TaTi3Si4 in Pmmm, neutral point defect v_Ta, 32-atom cell | DFT-PBEsol | mean outward NN displacement Δr around the defect -0.065 Å | maximum host-atom displacement 0.105 Å
In4Te3 in R-3m, neutral point defect v_In (next to 6 Te), 28-atom cell | DFT-r2SCAN | mean outward NN displacement Δr around the defect 0.018 Å | maximum host-atom displacement 0.196 Å
Co3Fe in Pm-3m, neutral point defect v_Co, 32-atom cell | DFT-PBEsol | mean outward NN displacement Δr around the defect -0.026 Å | maximum host-atom displacement 0.041 Å
ordered W0.75Mo0.25Si2 in Pmmm, neutral point defect v_Si (next to 2 Mo, 5 Si and 3 W), 24-atom cell | DFT-PBE | mean outward NN displacement Δr around the defect -0.022 Å | maximum host-atom displacement 0.124 Å
ordered Sn0.25Si0.25Ge0.5 in P-4m2, neutral point defect v_Sn, 32-atom cell | DFT-PBEsol | mean outward NN displacement Δr around the defect -0.428 Å | maximum host-atom displacement 0.580 Å
ordered Sn0.25Ge0.75O2 in Cmmm, neutral point defect Sn_Ge (site 1 of 2), 24-atom cell | DFT-PBEsol | mean outward NN displacement Δr around the defect 0.099 Å | maximum host-atom displacement 0.123 Å
CoPdNi in P3m1, neutral point defect v_Ni, 27-atom cell | DFT-PBEsol | mean outward NN displacement Δr around the defect -0.011 Å | maximum host-atom displacement 0.044 Å
InGa3Se3S in P3m1, neutral point defect v_S, 32-atom cell | PBE+D3(BJ) | mean outward NN displacement Δr around the defect -0.112 Å | maximum host-atom displacement 0.113 Å
cubic BaSnO3 in Pm-3m, neutral Ba vacancy, 40-atom cell | DFT-PBE | mean outward NN displacement Δr around the defect 0.120 Å | maximum host-atom displacement 0.120 Å
WMoTe4 in P-6m2, neutral Mo-on-Te antisite (next to 3 Mo), 24-atom cell | rev-vdW-DF2 | mean outward NN displacement Δr around the defect -0.155 Å | maximum host-atom displacement 0.158 Å
ordered Hf0.5Zr0.5O2 in Pban, neutral point defect v_Hf, 24-atom cell | DFT-PBE | mean outward NN displacement Δr around the defect 0.077 Å | maximum host-atom displacement 0.363 Å
ordered Ga0.6Al0.4As in R3m, neutral point defect v_Ga (site 3 of 3), 40-atom cell | DFT-PBEsol | mean outward NN displacement Δr around the defect -0.224 Å | maximum host-atom displacement 0.300 Å
Y2O2Se in P-3m1, neutral point defect v_O, 30-atom cell | DFT-PBE | mean outward NN displacement Δr around the defect 0.066 Å | maximum host-atom displacement 0.076 Å
Cd2SSe in P-4m2, neutral Se vacancy, under +1.5% of biaxial strain in the (001) plane, 32-atom cell | DFT-PBEsol | mean outward NN displacement Δr around the defect -0.355 Å | maximum host-atom displacement 0.646 Å
Ga4Al4P7As in P3m1, neutral point defect Ga_Al (site 1 of 4), 48-atom cell | DFT-PBEsol | mean outward NN displacement Δr around the defect -0.006 Å | maximum host-atom displacement 0.008 Å
ordered Sc0.75In0.25N in Fmmm, neutral point defect v_N (site 1 of 3), 32-atom cell | DFT-PBE | mean outward NN displacement Δr around the defect 0.048 Å | maximum host-atom displacement 0.142 Å